the third transition state in the aqueous cleavage of the Si-Sn bond of Si(OH)3-SnH3 (a cluster model of SiGeSn) by OH⁻, 3 further explicit waters, etchant at 1 mol/L, associative path; at this point: H transfer by B3LYP-D4/C-PCM => length of the Si–Sn bond to the leaving group 4.232 angstrom, imag. freq. (abs. value) 1095 cm-1
first transition state of Si-Sn bond breaking in the aqueous etching of SiGeSn by HF (modeled with the Si(OH)₃-SnH₃ cluster), 3 further explicit waters, etchant at 1 mol/L, associative path; at this point: Si-F forms and H transfer by B3LYP-D4/C-PCM => length of the Si–Sn bond to the leaving group 2.568 angstrom, imag. freq. (abs. value) 158 cm-1, bond-forming Si–F distance 2.193 angstrom, angle θ between the incipient bond and the bond to the leaving group (LG) 79 °
SiF₃–SnH₃ in aqueous solution, initial state, bond at the dash not yet attacked by B3LYP-D4/C-PCM => length of the Si–Sn bond to the leaving group 2.579 angstrom
first transition state in the aqueous oxidation of the Si-Sn bond of SiH2(OH)-SnH3 (a cluster model of SiGeSn) by peracetic acid, 3 further explicit waters, etchant at 1 mol/L, multistep oxidation; at this point: Si-O forms and 2 H transfers by B3LYP-D4/C-PCM => length of the Si–Sn bond to the leaving group 2.623 angstrom, imag. freq. (abs. value) 477 cm-1, bond-forming Si–O distance 1.970 angstrom, angle θ between the incipient bond and the bond to the leaving group (LG) 80 °
second transition state in the aqueous oxidation of the Si-Sn bond of SiF3-SnH3 (a cluster model of SiGeSn) by HO2⁻, 3 further explicit waters, etchant at 1 mol/L, multistep oxidation; at this point: Si-Sn breaks by B3LYP-D4/C-PCM => length of the Si–Sn bond to the leaving group 3.278 angstrom, imag. freq. (abs. value) 75 cm-1
first intermediate on the reaction profile for Si-Sn bond breaking in water with HF as the etchant (SiGeSn represented by the SiH₃-SnH₃ cluster), 3 further explicit waters, etchant at 1 mol/L, associative path; at this point: adduct by B3LYP-D4/C-PCM => length of the Si–Sn bond to the leaving group 2.811 angstrom, d(Si–F) of the new bond 1.821 angstrom, ∠(new ligand–central atom–leaving group) 180 °
the fourth transition state in the aqueous cleavage of the Si-Sn bond of SiF3-SnH3 (a cluster model of SiGeSn) by F⁻, 3 further explicit waters, etchant at 1 mol/L, associative path; at this point: 2 H transfers by B3LYP-D4/C-PCM => length of the Si–Sn bond to the leaving group 5.333 angstrom, imag. freq. (abs. value) 1278 cm-1
SiH₃–SnH₃ in aqueous solution, initial state, bond at the dash not yet attacked by B3LYP-D4/C-PCM => length of the Si–Sn bond to the leaving group 2.578 angstrom
the second intermediate in the aqueous cleavage of the Si-Sn bond of Si(OH)3-SnH3 (a cluster model of SiGeSn) by F⁻, 3 further explicit waters, etchant at 1 mol/L, associative path; at this point: with the bond broken and a new group on the center by B3LYP-D4/C-PCM => length of the Si–Sn bond to the leaving group 4.886 angstrom, d(Si–F) of the new bond 1.611 angstrom, ∠(new ligand–central atom–leaving group) 157 °
SiH₃-SnH₃ cluster model of SiGeSn in the second intermediate state of silicon–tin bond scission by HF₂⁻ in water, 3 further explicit waters, etchant at 1 mol/L, associative path; at this point: with the bond broken and a new group on the center by B3LYP-D4/C-PCM => length of the Si–Sn bond to the leaving group 3.604 angstrom, d(Si–F) of the new bond 1.728 angstrom, ∠(new ligand–central atom–leaving group) 169 °
the third transition state in the aqueous cleavage of the Si-Sn bond of SiH3-SnH3 (a cluster model of SiGeSn) by HF, 3 further explicit waters, etchant at 1 mol/L, associative path; at this point: 2 H transfers by B3LYP-D4/C-PCM => length of the Si–Sn bond to the leaving group 4.461 angstrom, imag. freq. (abs. value) 1298 cm-1
first intermediate in Si–Sn bond rupture by aqueous OH⁻ attack on a SiF₃–SnH₃ cluster representing SiGeSn, 3 further explicit waters, etchant at 1 mol/L, associative path; at this point: adduct by B3LYP-D4/C-PCM => length of the Si–Sn bond to the leaving group 2.590 angstrom, d(Si–O) of the new bond 1.671 angstrom, ∠(new ligand–central atom–leaving group) 122 °